Simulation summary

gas-phase reaction SiHMe(OEt)2 + NH3 → SiMe(NH2)(OEt)2 + H2 by CCSD(T)//PBE0-D3(BJ) => ΔrH(298 K) -62.7 kJ/mol
gas-phase reaction AlH2(EtCp) → AlH + EtCpH, EtCpH: 1-ethylcyclopentadiene by rev-vdW-DF2//PBE0-D3(BJ) (remark: not checked against measurements) => heat of reaction, ΔH, at 298 K 192.5 kJ/mol
gas-phase reaction Nb(CH3)3Cl2 → Nb(CH3)2Cl2 + CH3 by PBE0-D3(BJ) (remark: not checked against measurements) => heat of reaction, ΔH, at 298 K 189.3 kJ/mol, reaction entropy at 298 K and 1 bar 177 J/(mol K)
addition reaction MoO2Br2 + H2O → MoO(OH)2Br2 in the gas phase by ωB97M-V//ωB97X-D3(BJ) (remark: not checked against measurements) => reaction enthalpy ΔH_r (298 K) 2.1 kJ/mol, ΔG_rxn (100 °C, 1 bar) 57.8 kJ/mol, ΔG_rxn (200 °C, 1 bar) 72.6 kJ/mol, ΔG_rxn (300 °C, 1 bar) 87.1 kJ/mol, ΔG_rxn (400 °C, 1 bar) 101.4 kJ/mol
gas-phase reaction Cu(iPr-amd) → Cu + iPr-amd, iPr-amd: N,N'-diisopropylacetamidinate by optB88-vdW//PBE0-D3(BJ) (remark: not checked against measurements) => heat of reaction, ΔH, at 298 K 248.7 kJ/mol
gas-phase reaction Ba(iPr-amd)2 + H2O → Ba(OH)(iPr-amd) + HiPr-amd, iPr-amd: N,N'-diisopropylacetamidinato by ωB97M(2)//PBE0-D3(BJ) (remark: not checked against measurements) => ΔrH(298 K) 25.3 kJ/mol
gas-phase reaction Hf(CH3)2Cp2 + SiH(OSiH3)3 → Hf(Si(OSiH3)3)(CH3)2Cp + CpH, second reactant: a molecular model of a hydride; surface modeled: silica by ωB97M-V//ωB97X-D3(BJ) (remark: not checked against measurements) => reaction enthalpy ΔH_r (298 K) 211.9 kJ/mol, ΔG_rxn (100 °C, 1 bar) 197.3 kJ/mol, ΔG_rxn (200 °C, 1 bar) 195.0 kJ/mol, ΔG_rxn (300 °C, 1 bar) 193.0 kJ/mol, ΔG_rxn (400 °C, 1 bar) 191.3 kJ/mol
gas-phase reaction Sn(tBu)(NMe2)3 + HF → Sn(tBu)F(NMe2)2 + HNMe2 by ωB97M(2)//PBE0-D3(BJ) (remark: not checked against measurements) => ΔrH(298 K) -73.7 kJ/mol
the gas-phase reaction SiF(CH3)3 → C2H6 + SiFCH3 by rev-vdW-DF2//PBE0-D3(BJ) (remark: not checked against measurements) => heat of reaction, ΔH, at 298 K 233.2 kJ/mol
the gas-phase reaction Al(CH3)3 + SiH(OSiH3)3 → AlH(CH3)2 + Si(CH3)(OSiH3)3, second reactant: a molecular model of a hydride; surface modeled: silica by PBE0-D3(BJ)//ωB97X-D3(BJ) (remark: not checked against measurements) => reaction enthalpy ΔH_r (298 K) -15.3 kJ/mol
gas-phase reaction SiF3CH3 → CH3 + SiF3 by PBE0-D3(BJ) => heat of reaction, ΔH, at 298 K 414.7 kJ/mol, reaction entropy at 298 K and 1 bar 163 J/(mol K)
gas-phase reaction Cr(acac)3 + HF → CrF(acac)2 + Hacac, acac: acetylacetonato by ωB97M(2)//PBE0-D3(BJ) (remark: not checked against measurements) => ΔrH(298 K) 89.1 kJ/mol
gas-phase reaction Y(iPr-fmd)3 + NH3 → Y(NH2)(iPr-fmd)2 + HiPr-fmd, iPr-fmd: N,N'-diisopropylformamidinato by ωB97M-V//PBE0-D3(BJ) (remark: not checked against measurements) => ΔrH(298 K) 128.1 kJ/mol, Gibbs free energy change of the reaction at 298 K and 1 bar 100 kJ/mol, Gibbs free energy change of the reaction at 500 K and 1 bar 79 kJ/mol, Gibbs free energy change of the reaction at 700 K and 1 bar 56 kJ/mol
gas-phase reaction InCl2(NHiPr) → InHCl2 + HN=CMe2 by r2SCAN-D4//PBE0-D3(BJ) (remark: not checked against measurements) => ΔrH(298 K) 81.8 kJ/mol
the gas-phase ligand exchange WH2Cp2 + Al(CH3)3 → WH2(CH3)Cp + Al(CH3)2Cp by PW6B95-D3(BJ)//ωB97X-D3(BJ) (remark: not checked against measurements) => reaction enthalpy ΔH_r (298 K) 221.9 kJ/mol
the gas-phase reaction Hf(N(CH3)2)3Cp + HOSiH2OSiH2OH → Hf(OSiH2OSiH2OH)(N(CH3)2)3 + CpH, second reactant: a molecular model of a pair of neighbouring silanols; surface modeled: silica by PBE0-D3(BJ)//ωB97X-D3(BJ) (remark: not checked against measurements; the new group bends back onto the metal, which a surface may not allow; a species has a lower, rearranged form) => reaction enthalpy ΔH_r (298 K) -40.3 kJ/mol
gas-phase reaction GeH3F → GeH2 + HF by r2SCAN-D4//PBE0-D3(BJ) (remark: not checked against measurements) => ΔrH(298 K) 218.7 kJ/mol
gas-phase reaction Ru(tmm)(CO)2 + Si(CH3)(OSiH3)3 → Ru(Si(OSiH3)3)(CH3)(tmm)(CO)2, second reactant: a molecular model of a methyl; surface modeled: a low-k organosilicate; tmm: trimethylenemethane by PBE0-D3(BJ)//ωB97X-D3(BJ) (remark: not checked against measurements; the pair has a much lower bound form, so the molecule may stay on the site instead) => reaction enthalpy ΔH_r (298 K) -14.5 kJ/mol
gas-phase reaction Al(nBu)Cl2 → AlHCl2 + C4H8, C4H8: 1-butene by ωB97M-V//PBE0-D3(BJ) (remark: not checked against measurements) => ΔrH(298 K) 130.0 kJ/mol, Gibbs free energy change of the reaction at 298 K and 1 bar 80 kJ/mol, Gibbs free energy change of the reaction at 500 K and 1 bar 44 kJ/mol, Gibbs free energy change of the reaction at 700 K and 1 bar 7 kJ/mol
the gas-phase reaction BH2(NEtMe) → BH + HNEtMe by PBE0-D3(BJ) (remark: not checked against measurements) => ΔrH(298 K) 527.4 kJ/mol, reaction entropy at 298 K and 1 bar 149 J/(mol K)
gas-phase reaction (CH3)3CNH2 → CH3C(CH3)NH2 + CH3 by r2SCAN+rVV10//PBE0-D3(BJ) => heat of reaction, ΔH, at 298 K 303.7 kJ/mol
gas-phase reaction Mo((CH3)3CN)2(N(CH3)2)2 → MoH((CH3)3CN)2(N(CH3)2) + CH3NCH2 by rev-vdW-DF2//PBE0-D3(BJ) (remark: not checked against measurements) => heat of reaction, ΔH, at 298 K 148.0 kJ/mol
gas-phase reaction TaF4(NEtMe) → TaHF4 + MeN=CHMe by r2SCAN-D4//PBE0-D3(BJ) (remark: not checked against measurements) => ΔrH(298 K) 200.2 kJ/mol
the gas-phase abstraction Ir(EtCp)(chd) + CH3 → Ir(cyclo[C(CH2CH2)CHCHCHCH])(chd) + CH4, chd: 1,3-cyclohexadiene by PBE0-D3(BJ)//ωB97X-D3(BJ) (remark: the same calculation in ωB97M-V missed its lab check on transition metals' reaction enthalpies) => reaction enthalpy ΔH_r (298 K) -17.9 kJ/mol
gas-phase reaction SnH3Br → SnH2 + HBr by ωB97M(2)//PBE0-D3(BJ) (remark: not checked against measurements) => ΔrH(298 K) 179.5 kJ/mol
gas-phase reaction Ir(iPr-amd)(C2H4)2 + NH3 → Ir(NH2)(C2H4)2 + HiPr-amd, iPr-amd: N,N'-diisopropylacetamidinato by r2SCAN-D4//PBE0-D3(BJ) (remark: not checked against measurements) => ΔrH(298 K) 128.1 kJ/mol
gas-phase conversion of ZrF4 to Zr(HCOO)F3 via protonolysis by HCOOH with release of HF by CCSD(T)//ωB97X-D3(BJ) (remark: the same calculation in ωB97M-V missed its lab check on transition metals' reaction enthalpies) => reaction enthalpy ΔH_r (298 K) 5.1 kJ/mol
the gas-phase reaction SnH3(OtBu) → SnH3(OH) + Me2C=CH2 by CCSD(T)//PBE0-D3(BJ) (remark: not checked against measurements) => ΔrH(298 K) 59.2 kJ/mol
gas-phase reaction Hf(CH3)2Cp2 → Hf(CH3)Cp2 + CH3 by optB88-vdW//PBE0-D3(BJ) (remark: not checked against measurements) => heat of reaction, ΔH, at 298 K 279.1 kJ/mol
gas-phase reaction SiCl2F2 → SiClF2 + Cl by ωB97M-V//PBE0-D3(BJ) => heat of reaction, ΔH, at 298 K 486.7 kJ/mol
gas-phase reaction cyclo[CH2CH2CH2CH2CH2] → cyclo[CH2CH2CH2CHCH] + H2 by ωB97M-V//PBE0-D3(BJ) (remark: not checked against measurements) => heat of reaction, ΔH, at 298 K 116.0 kJ/mol
the gas-phase reaction MoCl5 → MoCl4 + Cl by optB88-vdW//PBE0-D3(BJ) => heat of reaction, ΔH, at 298 K 227.7 kJ/mol